Relaxed structures from a DFT study of interstitial H in Zn2SnO4 (P4122)

They can include metastable forms and reference structures, such as a clean host or a free molecule. Learned potentials proposed many of the starting structures, and made any amorphous part.

A periodic cell (HO64Sn16Zn32, charge +1), relaxed in r2SCAN with forces of up to 0.14 eV/Å left:
113
Lattice="6.133 6.133 -8.6148 6.133 -6.133 -8.6148 -6.133 6.133 -8.6148" pbc="T T T"
Zn 4.756 6.142 -23.695
O 6.076 4.583 -23.625
O 4.555 3.215 -21.612
O 4.547 6.071 -21.604
O 7.7 3.222 -21.459
Zn 6.117 4.749 -21.516
Zn 4.354 7.719 -20.579
O 2.936 4.573 -19.467
Sn 7.565 3.024 -19.4
O 6.229 4.572 -19.416
O 6.186 1.543 -19.333
O 2.924 1.589 -19.3
O 9.057 1.559 -19.3
O 2.898 7.723 -19.297
Zn 4.58 4.581 -18.306
O 7.7 0.045 -17.289
O 1.569 0.075 -17.283
O 1.584 2.937 -17.307
O 7.708 2.921 -17.324
O 1.589 6.203 -17.281
O 1.59 9.07 -17.311
O 4.566 0.057 -17.18
O 10.702 0.069 -17.165
Zn 0.002 1.387 -17.229
Sn 3.077 1.443 -17.236
Zn 6.133 1.367 -17.229
Sn 9.196 1.431 -17.226
O 4.617 6.233 -17.206
Zn 0.016 7.507 -17.221
Sn 3.083 7.58 -17.232
O 4.564 2.934 -17.148
Zn 1.563 4.585 -16.152
Zn 7.694 4.532 -16.122
O 3.219 1.584 -15.167
O 9.335 1.589 -15.158
O 3.21 7.717 -15.163
Zn 4.756 0.014 -15.078
O -0.061 1.579 -15.124
O 6.073 1.574 -15.136
Sn -1.436 3.083 -15.092
Sn 4.705 3.077 -15.08
Zn -1.372 6.143 -15.066
Zn 4.734 6.141 -15.053
O -0.061 7.71 -15.135
Sn -1.425 9.216 -15.064
O 3.191 -1.559 -14.99
O 6.063 -1.558 -15.019
O 9.323 -1.583 -14.999
O -0.056 4.577 -15.022
O 3.217 4.577 -14.998
O 6.07 4.584 -15.021
Zn 1.585 1.589 -14.054
Zn 7.68 1.568 -14.004
Zn 1.557 7.693 -14.007
O 4.535 -2.901 -12.998
O 4.545 -0.045 -12.972
O -1.589 3.228 -13.026
O 4.556 3.215 -13.007
O -1.565 6.078 -12.973
O 4.565 6.086 -12.963
Sn 3.043 -1.41 -12.926
Zn 6.121 -1.364 -12.913
Sn 9.181 -1.439 -12.927
O 7.696 -0.046 -12.866
Sn 3.074 4.715 -12.925
Zn 0.002 4.766 -12.926
Zn 6.132 4.771 -12.921
O 1.566 6.08 -12.863
O 7.701 -2.912 -12.826
O 1.527 -0.007 -12.825
O 1.603 3.215 -12.85
O 7.711 3.211 -12.832
H 0.477 1.055 -11.889
Zn 4.579 1.571 -11.846
Zn -1.569 7.692 -11.843
O 0.089 1.503 -11.09
O -3.204 4.557 -10.851
Sn 7.572 -3.045 -10.758
O 2.953 -1.611 -10.848
O 6.198 -1.546 -10.819
Zn 7.502 0.016 -10.766
Sn 1.477 3.074 -10.788
Sn 7.546 3.09 -10.759
O 0.064 4.517 -10.824
O 2.941 4.549 -10.847
O 6.187 4.592 -10.82
Zn 1.37 6.111 -10.763
O 6.192 -4.544 -10.709
O 2.902 1.537 -10.665
O 6.179 1.583 -10.7
Zn 1.544 -0.164 -10.575
Zn 4.605 -1.561 -9.674
Zn -1.562 4.577 -9.694
Zn 4.583 4.598 -9.682
O 1.507 2.874 -8.73
O 1.572 0.075 -8.6
O 4.566 0.069 -8.557
Sn 3.088 1.456 -8.589
O 4.551 -3.204 -8.535
O -1.532 2.909 -8.536
O 4.541 2.948 -8.524
Zn 0.044 1.37 -8.438
Zn -4.584 4.59 -7.546
Zn 1.541 4.572 -7.535
O 3.203 1.598 -6.533
O 3.205 -1.561 -6.38
O -0.072 1.58 -6.433
Sn -1.451 3.085 -6.444
Zn 1.575 1.574 -5.341
Sn 3.061 -1.42 -4.307
O 1.566 -0.052 -4.243
Zn -1.554 1.579 -3.227
Zn 1.375 0.023 -2.151

A periodic cell (HO64Sn16Zn32, charge -1), relaxed in r2SCAN with forces of up to 0.27 eV/Å left:
113
Lattice="6.133 6.133 -8.6148 6.133 -6.133 -8.6148 -6.133 6.133 -8.6148" pbc="T T T"
Zn 4.768 6.097 -23.754
O 4.568 6.051 -21.766
O 4.552 3.186 -21.619
O 7.74 3.204 -21.477
Zn 6.133 4.768 -21.538
Zn 4.575 7.529 -20.38
O 2.834 4.503 -19.499
O 6.276 4.532 -19.467
Sn 7.603 3.054 -19.405
H 4.518 6.143 -19.393
O 2.916 1.57 -19.323
O 6.207 1.563 -19.342
O 9.082 1.572 -19.303
O 2.835 7.768 -19.277
Zn 4.573 4.752 -18.401
O 1.585 0.082 -17.285
O 7.703 0.07 -17.289
Sn 3.075 1.487 -17.259
O 1.551 2.931 -17.329
O 7.728 2.931 -17.324
O 1.565 6.188 -17.271
O 1.553 9.066 -17.284
O 4.569 0.102 -17.201
O 10.702 0.061 -17.188
Zn 0.011 1.387 -17.231
Zn 6.135 1.415 -17.249
Sn 9.202 1.441 -17.227
O 4.543 3.016 -17.196
Zn 0 7.493 -17.223
Sn 3.07 7.57 -17.23
O 4.567 6.221 -17.005
Zn 1.546 4.568 -16.153
O 3.209 1.611 -15.187
O 6.069 1.601 -15.156
O 9.319 1.579 -15.172
Zn 4.749 0.034 -15.094
O -0.044 1.559 -15.146
Sn 4.696 3.109 -15.119
Zn -1.386 6.102 -15.064
O -0.069 7.667 -15.119
O 3.192 7.764 -15.15
Sn -1.427 9.181 -15.067
O 3.219 -1.542 -15.005
O 6.066 -1.53 -15.04
Sn -1.438 3.031 -15.036
O -0.065 4.538 -14.999
O 3.185 4.562 -14.986
O 6.089 4.582 -15.009
Zn 4.768 6.176 -15.019
O -0.041 10.667 -15.035
Zn 1.567 1.569 -14.009
Zn 7.681 1.569 -14.003
Zn 1.558 7.692 -14.007
O 4.564 -2.911 -13.019
O 4.569 -0.038 -12.998
O -1.591 3.124 -12.961
O 4.56 3.216 -13.029
O -1.564 6.035 -12.956
O 4.569 6.08 -12.969
O 7.687 -2.927 -12.874
Sn 3.076 -1.42 -12.935
Zn 6.135 -1.357 -12.936
Sn 9.205 -1.432 -12.932
O 7.7 -0.051 -12.886
O 1.58 -0.047 -12.883
Sn -3.059 4.65 -12.899
Zn 0.004 4.726 -12.908
Sn 3.07 4.698 -12.929
Zn 6.144 4.756 -12.924
O 1.57 6.071 -12.87
O 1.595 3.209 -12.833
O 7.682 3.208 -12.829
Zn 4.58 1.569 -11.858
Zn -1.556 7.679 -11.846
O 2.961 -1.574 -10.868
O 2.947 4.57 -10.854
Sn 7.532 -3.075 -10.798
O 6.167 -1.558 -10.839
Zn 1.382 0.005 -10.772
Zn 7.514 0.005 -10.772
Sn 1.469 3.086 -10.753
O -3.216 4.57 -10.834
O 0.073 4.578 -10.814
O 6.183 4.588 -10.817
Zn 1.38 6.137 -10.772
O 6.181 -4.58 -10.725
O 0.14 1.608 -10.688
O 2.962 1.583 -10.677
O 6.166 1.566 -10.705
Sn 7.534 3.081 -10.747
Zn 4.578 -1.56 -9.688
Zn -1.557 4.59 -9.693
Zn 4.577 4.563 -9.681
O 1.581 0.054 -8.659
O 1.608 2.935 -8.681
Zn 0 1.368 -8.616
Sn 3.076 1.427 -8.61
O 4.56 -3.207 -8.513
O 4.568 0.044 -8.546
O -1.58 2.949 -8.536
O 4.565 2.919 -8.525
Zn 1.566 -1.562 -7.533
Zn -4.562 4.589 -7.544
Zn 1.56 4.582 -7.537
O 3.22 1.547 -6.539
O -0.042 1.605 -6.507
Sn -1.428 3.093 -6.475
O 3.208 -1.604 -6.356
O 3.193 4.508 -6.396
Zn 1.572 1.552 -5.386
O 1.587 -0.073 -4.258
Zn -1.555 1.58 -3.249
Zn 1.4 0.005 -2.156

A periodic cell (HO64Sn16Zn32, atomic moments summing to 0.7 μB), relaxed in r2SCAN with forces of up to 0.14 eV/Å left:
113
Lattice="6.133 6.133 -8.6148 6.133 -6.133 -8.6148 -6.133 6.133 -8.6148" pbc="T T T"
Zn 4.764 6.119 -23.722
O 4.564 6.07 -21.654
O 4.556 3.201 -21.62
O 7.719 3.206 -21.462
Zn 6.139 4.757 -21.54
Zn 4.574 7.673 -20.462
O 2.903 4.534 -19.48
Sn 7.585 3.061 -19.393
O 6.221 4.553 -19.442
H 4.584 6.136 -19.388
O 2.923 1.58 -19.304
O 6.199 1.568 -19.332
O 9.07 1.577 -19.303
O 2.903 7.739 -19.295
Zn 4.574 4.601 -18.314
O 1.573 0.067 -17.285
O 7.704 0.064 -17.288
O 1.571 2.931 -17.324
O 7.717 2.931 -17.319
O 1.573 6.191 -17.283
O 1.568 9.066 -17.307
O 4.569 0.075 -17.187
O 10.701 0.06 -17.183
Zn 0.005 1.38 -17.232
Sn 3.069 1.448 -17.235
Zn 6.138 1.385 -17.233
Sn 9.203 1.438 -17.233
O 4.549 2.954 -17.158
Sn 3.062 7.58 -17.221
O 4.564 6.202 -17.121
Zn 1.557 4.573 -16.152
O 3.207 1.592 -15.169
O 9.337 1.578 -15.167
O 3.205 7.728 -15.155
Zn 4.752 0.019 -15.083
O -0.056 1.564 -15.136
O 6.074 1.581 -15.14
Sn -1.433 3.059 -15.073
Sn 4.699 3.08 -15.085
Zn -1.382 6.121 -15.073
Zn 4.762 6.153 -15.054
O -0.063 7.687 -15.129
Sn -1.431 9.194 -15.074
O 3.212 -1.561 -14.997
O 6.07 -1.549 -15.028
O -0.059 4.559 -15.016
O 3.203 4.562 -14.992
O 6.076 4.577 -15.021
O -0.052 10.69 -15.024
Zn 1.561 1.564 -14.006
Zn 7.691 1.565 -14.005
Zn 1.558 7.693 -14.006
O 4.56 -2.918 -13.012
O 4.567 -0.05 -12.982
O -1.584 3.188 -13.001
O 4.559 3.213 -13.012
O -1.566 6.064 -12.969
O 4.568 6.08 -12.977
O 7.702 -2.927 -12.852
Sn 3.069 -1.429 -12.928
Zn 6.134 -1.363 -12.925
Sn 9.196 -1.442 -12.939
O 1.571 -0.054 -12.875
O 7.706 -0.054 -12.875
Sn 3.07 4.702 -12.925
Zn 0.006 4.76 -12.923
Zn 6.137 4.762 -12.923
O 1.573 6.078 -12.87
O 1.583 3.21 -12.839
O 7.702 3.209 -12.834
Zn 4.579 1.565 -11.849
Zn -1.557 7.687 -11.842
O 2.937 -1.572 -10.859
O -3.21 4.561 -10.853
O 2.936 4.564 -10.855
Sn 7.551 -3.069 -10.785
O 6.187 -1.56 -10.828
Zn 1.391 0.005 -10.772
Zn 7.511 0.003 -10.772
Sn 1.451 3.08 -10.766
Sn 7.551 3.076 -10.76
O 0.064 4.573 -10.825
O 6.19 4.578 -10.822
Zn 1.378 6.137 -10.772
O 6.19 -4.571 -10.72
O 0.087 1.588 -10.716
O 2.938 1.581 -10.685
O 6.188 1.566 -10.713
Zn 4.576 -1.559 -9.694
Zn -1.559 4.584 -9.697
Zn 4.576 4.573 -9.692
O 1.57 0.061 -8.669
O 1.587 2.935 -8.697
O 4.565 0.055 -8.56
Zn 0.006 1.383 -8.617
Sn 3.069 1.436 -8.615
Zn 6.134 1.365 -8.615
O 4.559 -3.207 -8.531
O -1.577 2.936 -8.537
O 4.561 2.924 -8.531
Zn 1.56 -1.555 -7.537
Zn -4.568 4.583 -7.541
Zn 1.558 4.582 -7.538
O -0.053 1.582 -6.519
O 3.212 1.568 -6.546
Sn -1.432 3.079 -6.468
O 3.207 -1.586 -6.374
O 3.206 4.543 -6.39
Zn 1.565 1.557 -5.389
Sn 3.067 -1.441 -4.307
O 1.573 -0.059 -4.258
Zn -1.555 1.567 -3.237
Zn 1.385 0.004 -2.157

A periodic cell (HO64Sn16Zn32, charge +1), relaxed in r2SCAN with forces of up to 0.15 eV/Å left:
113
Lattice="6.133 6.133 -8.6148 6.133 -6.133 -8.6148 -6.133 6.133 -8.6148" pbc="T T T"
Zn 4.768 6.128 -23.724
O 4.564 3.205 -21.627
O 4.565 6.051 -21.634
O 7.706 3.211 -21.464
Zn 6.138 4.758 -21.539
Zn 4.409 7.683 -20.644
O 2.939 4.563 -19.481
Sn 7.567 3.063 -19.393
O 6.218 4.604 -19.43
O 2.929 1.584 -19.299
O 6.186 1.58 -19.333
O 9.059 1.577 -19.309
O 2.922 7.704 -19.326
Zn 4.579 4.572 -18.315
O 1.574 0.068 -17.291
O 7.703 0.051 -17.29
O 1.575 2.938 -17.314
O 7.71 2.916 -17.325
O 1.588 6.187 -17.297
Sn 3.078 7.558 -17.253
O 1.598 9.057 -17.327
O 4.564 0.078 -17.171
O 10.707 0.063 -17.185
Zn 6.137 1.381 -17.231
Sn 9.202 1.428 -17.239
Sn 3.064 1.455 -17.227
O 4.607 6.205 -17.178
Zn 0.024 7.504 -17.232
O 4.556 2.939 -17.145
Zn 1.56 4.579 -16.154
Zn 7.7 4.515 -16.132
O 3.202 1.589 -15.156
O 9.344 1.583 -15.169
O 3.22 7.719 -15.187
Zn 4.757 0.016 -15.078
O -0.057 1.571 -15.131
O 6.074 1.576 -15.135
Sn -1.428 3.077 -15.104
Sn 4.699 3.074 -15.08
Zn -1.365 6.137 -15.076
O -0.049 7.699 -15.143
Sn -1.421 9.198 -15.078
O -0.053 4.573 -15.023
O 3.203 4.566 -14.985
O 6.068 4.585 -15.025
Zn 4.701 6.131 -15.028
O -0.049 10.7 -15.029
Zn 1.557 1.561 -14.002
Zn 7.691 1.56 -14.016
Zn 1.564 7.692 -14.009
O 4.551 -2.918 -13.026
O 4.557 -0.058 -12.985
O -1.577 3.225 -13.036
O 4.549 3.203 -13.005
O -1.566 6.076 -12.977
O 4.557 6.072 -12.956
Sn 9.195 -1.452 -12.942
Sn 3.063 -1.439 -12.944
Zn 6.129 -1.372 -12.926
O 7.708 -0.059 -12.886
Sn 3.066 4.695 -12.915
Zn 0.001 4.767 -12.923
Zn 6.133 4.768 -12.923
O 1.571 6.075 -12.872
O 7.708 -2.92 -12.836
O 1.564 -0.042 -12.831
O 1.571 3.199 -12.805
O 7.717 3.204 -12.846
Zn 4.574 1.553 -11.858
Zn -1.563 7.693 -11.846
O 2.947 -1.594 -10.866
O -3.196 4.553 -10.86
Sn 7.573 -3.057 -10.765
O 6.198 -1.558 -10.833
Zn 7.503 0.004 -10.787
Sn 7.564 3.071 -10.778
O 0.072 4.584 -10.808
O 2.948 4.558 -10.838
O 6.202 4.575 -10.829
Zn 1.377 6.161 -10.777
O 6.198 -4.557 -10.721
Zn 1.48 -0.062 -10.739
O 2.862 1.553 -10.69
O 6.182 1.573 -10.719
O -0.141 1.725 -10.706
Sn 1.464 3.113 -10.744
H -0.707 2.194 -10.04
Zn 4.591 -1.568 -9.699
Zn -1.571 4.636 -9.703
Zn 4.603 4.584 -9.689
O 1.629 0.013 -8.679
O 1.546 2.867 -8.688
Zn 6.139 -4.752 -8.624
O 4.587 0.059 -8.578
Sn 3.107 1.435 -8.613
O -1.521 2.893 -8.602
O 4.557 -3.209 -8.547
O 4.558 2.932 -8.54
Zn 0.126 1.204 -8.347
Zn -4.578 4.58 -7.559
Zn 1.56 4.574 -7.539
O 3.21 1.573 -6.548
Sn -1.435 3.079 -6.481
O 3.211 -1.567 -6.388
O -0.067 1.565 -6.421
O 3.208 4.54 -6.396
O -2.927 4.559 -6.402
O -0.064 4.57 -6.424
Zn 1.595 1.567 -5.341
Sn 3.064 -1.428 -4.318
O 1.57 -0.06 -4.251
Zn -1.55 1.576 -3.234
Zn 1.386 0.012 -2.155

A periodic cell (HO64Sn16Zn32, charge +1), relaxed in r2SCAN with forces of up to 0.18 eV/Å left:
113
Lattice="6.133 6.133 -8.6148 6.133 -6.133 -8.6148 -6.133 6.133 -8.6148" pbc="T T T"
Zn 4.757 6.098 -23.689
O 4.556 3.194 -21.599
O 4.559 6.071 -21.587
Sn 3.063 4.689 -21.527
Zn 6.129 4.754 -21.524
O 7.702 3.187 -21.439
Zn 4.57 7.683 -20.447
O 2.929 4.54 -19.457
Sn 7.588 3.069 -19.361
O 6.194 4.553 -19.424
O 2.909 1.572 -19.267
O 6.224 1.56 -19.279
O 9.065 1.569 -19.288
O 2.923 7.71 -19.3
Zn 4.577 4.575 -18.292
O 1.559 0.047 -17.276
O 7.703 0.047 -17.269
O 1.564 2.918 -17.301
O 7.729 2.93 -17.29
O 1.547 6.196 -17.28
O 1.567 9.06 -17.317
O 10.696 0.046 -17.162
O 4.558 0.056 -17.172
Sn 3.051 1.425 -17.199
Zn 6.14 1.36 -17.196
Sn 9.197 1.423 -17.221
O 4.556 6.19 -17.17
Sn 3.058 7.563 -17.229
O 4.546 2.919 -17.137
Zn 1.601 4.564 -16.173
Zn 1.556 10.703 -16.143
Zn -1.248 5.997 -15.387
O 3.194 7.706 -15.161
Zn 4.748 -0.013 -15.065
O -0.061 1.535 -15.112
O 3.205 1.573 -15.141
O 6.07 1.551 -15.121
O 9.334 1.573 -15.143
Sn -1.427 3.023 -15.062
Sn 4.708 3.059 -15.067
Zn 4.746 6.124 -15.073
O -0.081 7.636 -15.125
Sn -1.427 9.171 -15.054
O 3.199 -1.584 -14.989
O 6.067 -1.576 -15.013
O -0.03 4.52 -15.011
O 3.211 4.551 -14.987
O 6.08 4.563 -15.011
O -0.059 10.666 -15.008
Zn 1.564 1.535 -13.986
Zn 7.679 1.523 -13.992
Zn 1.557 7.679 -13.994
H -2.067 6.808 -13.602
O 4.548 -2.937 -13.006
O 4.555 -0.073 -12.969
O 4.552 3.206 -13.001
O -1.562 3.26 -12.993
O 4.55 6.072 -12.972
Sn 3.057 -1.448 -12.921
Zn 6.123 -1.39 -12.92
O 1.56 -0.075 -12.857
O 7.695 -0.081 -12.862
Zn 0.035 4.707 -12.949
Sn 3.061 4.688 -12.914
Zn 6.109 4.757 -12.912
O 1.539 6.053 -12.87
O -1.68 6.227 -12.906
O 7.716 -2.946 -12.829
O 1.578 3.189 -12.835
O 7.703 3.181 -12.85
Zn 4.561 1.548 -11.848
Zn 4.572 7.687 -11.841
Zn -1.547 7.876 -11.633
O -3.204 4.556 -10.877
O 0.039 4.577 -10.857
Sn 7.558 -3.073 -10.758
O 2.924 -1.579 -10.849
O 6.194 -1.576 -10.826
Zn 1.374 0 -10.765
Zn 7.5 -0.006 -10.768
Sn 1.423 3.068 -10.763
Sn 7.565 3.06 -10.775
O 2.918 4.555 -10.843
O 6.192 4.562 -10.822
Zn 1.392 6.12 -10.758
O 6.191 -4.578 -10.711
O 0.052 1.566 -10.708
O 2.913 1.583 -10.682
O 6.194 1.569 -10.738
Zn 4.57 -1.606 -9.732
Zn -1.563 4.577 -9.689
Zn 4.571 4.57 -9.692
O 1.568 0.06 -8.653
O 4.565 0.075 -8.689
Zn 6.139 1.433 -8.667
O 1.572 2.927 -8.687
Zn 6.129 -4.772 -8.614
Zn -0.01 1.368 -8.614
Sn 3.048 1.441 -8.614
O 4.559 -3.214 -8.514
O -1.588 2.926 -8.534
O 4.547 2.912 -8.511
Zn 1.558 -1.558 -7.529
Zn 1.554 4.57 -7.52
O 3.249 1.496 -6.494
O -0.07 1.558 -6.519
Sn -1.443 3.06 -6.462
O 3.268 -1.54 -6.381
O 3.207 4.519 -6.365
Zn 1.519 1.561 -5.38
Sn 3.02 -1.48 -4.325
O 1.564 -0.074 -4.265
Zn 1.372 -0.007 -2.147

A periodic cell (HO160Sn40Zn80, charge +1), relaxed in r2SCAN:
281
Lattice="6.133 12.266 -8.6148 6.133 12.266 8.6148 12.266 -6.133 -8.6148" pbc="T T T"
Zn 17.021 6.125 -15.085
O 18.335 7.701 -15.124
O 16.828 3.2 -13.001
O 16.824 6.058 -12.985
O 16.808 9.348 -13.025
Sn 15.324 4.678 -12.927
O 13.84 6.072 -12.864
Zn 18.4 10.886 -12.927
O 13.847 9.328 -12.833
Zn 16.609 7.706 -11.968
H 18.848 7.198 -11.878
O 18.48 7.644 -11.072
O 15.202 4.55 -10.853
O 15.195 10.675 -10.855
Zn 13.639 -0.004 -10.766
Sn 13.7 3.06 -10.765
O 12.326 4.56 -10.821
Zn 13.63 6.121 -10.763
Sn 13.682 9.204 -10.76
Sn 19.882 9.21 -10.783
O 12.319 10.704 -10.82
O 18.466 10.652 -10.82
Zn 19.77 12.261 -10.77
O 12.324 1.563 -10.713
O 15.193 1.573 -10.684
O 12.321 7.695 -10.702
O 15.167 7.705 -10.679
O 18.457 13.817 -10.716
O 21.327 13.834 -10.685
Zn 10.704 4.573 -9.693
Zn 16.849 4.569 -9.697
Zn 10.7 10.707 -9.689
Zn 16.836 10.701 -9.693
O 13.833 0.058 -8.667
O 13.845 2.923 -8.696
O 13.851 6.187 -8.667
O 7.712 9.053 -8.696
O 13.861 9.056 -8.693
O 7.701 12.324 -8.665
O 13.835 12.319 -8.67
O 19.969 12.303 -8.678
O 19.974 15.176 -8.7
Zn 12.267 -4.761 -8.617
O 10.701 0.054 -8.559
Zn 12.266 1.373 -8.613
Sn 15.334 1.431 -8.615
O 10.706 6.188 -8.558
O 16.88 6.213 -8.589
Zn 12.274 7.501 -8.603
Sn 9.205 7.561 -8.613
Sn 15.347 7.561 -8.617
O 10.703 12.323 -8.562
O 16.836 12.312 -8.564
Zn 12.271 13.639 -8.616
Zn 18.402 13.634 -8.614
Sn 15.337 13.691 -8.62
Sn 21.468 13.689 -8.615
O 10.687 2.925 -8.532
O 16.872 9.023 -8.542
O 10.69 9.061 -8.527
O 16.823 15.186 -8.534
Zn 18.437 7.487 -8.448
Zn 13.823 -1.561 -7.545
Zn 7.69 4.568 -7.542
Zn 13.819 4.566 -7.54
Zn 7.682 10.7 -7.548
Zn 13.815 10.705 -7.54
Zn 19.947 10.701 -7.538
Zn 19.952 16.828 -7.547
O 9.352 13.839 -6.552
O 9.341 -4.557 -6.544
Sn 10.828 -3.059 -6.48
Zn 10.891 0.002 -6.461
O 9.339 1.574 -6.543
O 12.207 1.564 -6.513
O 15.474 1.574 -6.543
Sn 10.833 3.066 -6.462
Zn 10.889 6.13 -6.459
O 6.075 7.696 -6.512
O 9.341 7.711 -6.542
O 12.207 7.7 -6.513
O 15.479 7.701 -6.549
Sn 4.702 9.195 -6.463
Sn 10.83 9.2 -6.459
Zn 10.893 12.266 -6.466
Zn 17.02 12.262 -6.461
O 12.209 13.83 -6.516
O 15.476 13.834 -6.549
O 18.341 13.823 -6.518
O 21.607 13.836 -6.544
Sn 10.841 15.334 -6.467
Sn 16.969 15.326 -6.463
Zn 17.02 18.387 -6.461
O 9.333 -1.573 -6.385
O 12.21 -1.569 -6.404
O 9.336 4.552 -6.377
O 12.208 4.565 -6.407
O 15.473 4.558 -6.378
Zn 16.997 6.118 -6.434
O 18.329 7.692 -6.438
Sn 16.957 9.201 -6.447
O 6.076 10.698 -6.397
O 9.325 10.695 -6.375
O 12.202 10.701 -6.403
O 15.467 10.678 -6.383
O 18.337 10.689 -6.41
O 12.211 16.833 -6.407
O 15.471 16.813 -6.379
O 18.343 16.825 -6.405
O 21.601 16.809 -6.381
Zn 7.694 1.556 -5.391
Zn 13.825 1.552 -5.389
Zn 7.696 7.68 -5.395
Zn 13.823 7.684 -5.385
Zn 7.717 13.842 -5.44
Zn 13.831 13.817 -5.392
Zn 19.959 13.815 -5.391
Zn 19.954 19.949 -5.394
O 10.703 -0.066 -4.356
O 4.55 3.204 -4.386
O 10.687 3.205 -4.392
O 16.819 3.201 -4.391
O 4.561 6.066 -4.365
O 10.698 6.072 -4.362
O 10.677 9.345 -4.391
O 16.813 9.339 -4.383
O 10.682 12.21 -4.358
O 16.827 12.204 -4.364
O 10.69 15.469 -4.392
O 16.823 15.466 -4.392
O 10.709 18.341 -4.363
O 16.834 18.333 -4.359
Zn 6.129 -1.379 -4.306
Sn 9.19 -1.427 -4.314
O 7.692 -0.059 -4.254
Sn 9.196 4.699 -4.308
Sn 15.327 4.691 -4.301
Zn 6.132 4.758 -4.304
Zn 12.263 4.753 -4.307
O 13.831 6.069 -4.254
O 16.826 6.063 -4.347
Sn 9.186 10.841 -4.318
Sn 15.325 10.834 -4.308
Zn 6.128 10.866 -4.297
Zn 12.257 10.888 -4.304
Zn 18.392 10.891 -4.3
O 13.824 12.204 -4.255
O 19.959 12.204 -4.254
Sn 9.213 16.972 -4.319
Zn 12.274 17.018 -4.308
Sn 15.333 16.958 -4.308
Zn 18.398 17.018 -4.308
O 13.836 18.334 -4.251
O 13.834 -0.068 -4.246
O 7.707 3.202 -4.227
O 13.844 3.196 -4.225
O 7.697 6.076 -4.249
O 7.707 9.344 -4.228
O 13.842 9.334 -4.226
O 19.97 9.34 -4.215
O 7.672 12.245 -4.21
O 7.736 15.465 -4.231
O 13.844 15.462 -4.225
O 19.974 15.46 -4.222
Zn 4.575 1.555 -3.229
Zn 10.71 1.561 -3.237
Zn 4.564 7.678 -3.232
Zn 10.716 7.693 -3.24
Zn 16.842 7.688 -3.228
Zn 10.721 13.828 -3.241
Zn 16.844 13.823 -3.234
Zn 16.838 19.943 -3.223
Zn 10.712 19.958 -3.229
Zn 7.509 0 -2.152
Sn 7.565 3.057 -2.157
Sn 13.695 3.056 -2.156
O 9.057 4.548 -2.237
O 15.188 4.545 -2.233
O 2.922 4.555 -2.235
O 6.188 4.556 -2.208
O 12.323 4.556 -2.208
Zn 13.637 6.124 -2.153
Sn 7.569 9.152 -2.166
Sn 13.701 9.189 -2.156
O 9.094 10.646 -2.236
O 6.233 10.701 -2.189
O 12.332 10.695 -2.209
O 15.188 10.684 -2.24
O 18.455 10.698 -2.204
Zn 13.645 12.263 -2.153
Sn 13.701 15.325 -2.155
O 9.084 16.811 -2.236
O 12.331 16.827 -2.209
O 15.194 16.813 -2.237
Zn 13.647 18.394 -2.152
Sn 13.695 21.458 -2.152
O 2.925 1.576 -2.074
O 6.19 1.56 -2.1
O 9.062 1.57 -2.075
Zn 7.506 6.11 -2.144
O 6.183 7.68 -2.101
O 9.066 7.692 -2.073
O 12.323 7.694 -2.1
O 15.193 7.703 -2.07
O 18.458 7.695 -2.099
Sn 19.827 9.199 -2.147
O 9.04 13.803 -2.052
O 12.316 13.829 -2.092
O 15.193 13.836 -2.071
O 12.325 19.956 -2.096
O 15.193 19.971 -2.067
Zn 7.688 12.101 -1.98
Zn 4.569 4.576 -1.083
Zn 10.704 4.57 -1.081
Zn 16.835 4.571 -1.08
Zn 10.747 10.689 -1.057
Zn 16.833 10.712 -1.087
Zn 10.733 16.849 -1.07
O 1.578 2.921 -0.078
O 7.713 2.919 -0.086
O 7.7 6.188 -0.052
O 13.833 6.183 -0.054
O 7.717 9.055 -0.092
O 13.843 9.051 -0.085
O 13.833 12.32 -0.054
O 7.639 15.132 -0.111
O 13.84 15.185 -0.083
O 13.836 18.453 -0.051
Sn 3.072 1.43 -0.009
Zn 6.135 7.504 0.005
Zn 12.27 7.501 0.001
Sn 9.205 7.556 0.002
Sn 15.332 7.557 -0.002
O 7.703 12.325 0.004
Zn 12.277 13.635 0.006
Sn 9.219 13.709 0.027
Sn 15.336 13.694 0.001
Zn 12.272 19.771 0.004
O 4.556 2.927 0.08
O 4.568 6.191 0.054
O 10.702 6.184 0.055
O 16.834 6.187 0.056
O 4.557 9.062 0.084
O 10.692 9.052 0.091
O 16.819 9.058 0.074
O 10.696 12.319 0.058
O 10.671 15.201 0.089
O 10.705 18.454 0.061
O 10.688 21.322 0.083
Zn 7.692 4.565 1.071
Zn 7.694 10.656 1.117
Zn 13.819 10.699 1.068
Zn 4.764 6.134 2.149
O 6.078 7.702 2.099
O 9.339 7.705 2.071
O 12.206 7.688 2.101
O 9.329 13.846 2.082
O 12.2 13.827 2.098
O 3.208 4.553 2.232
Sn 4.698 9.196 2.155
Sn 10.836 9.188 2.162
O 6.067 10.702 2.211
O 9.342 10.679 2.245
O 12.207 10.692 2.21
Zn 10.892 12.257 2.166
Sn 10.834 15.334 2.166
O 9.325 16.806 2.234
O 12.205 16.831 2.209
Zn 10.887 18.397 2.156
Zn 7.695 7.681 3.23
Zn 7.704 13.818 3.279
O 10.692 9.33 4.232
Sn 9.2 10.82 4.319
Zn 6.13 10.882 4.317
O 10.695 12.202 4.256
Sn 9.19 16.963 4.308
O 7.71 9.33 4.392
O 7.7 12.192 4.373
O 6.189 10.691 6.412
O 9.058 10.68 6.385
Zn 7.504 12.257 6.468
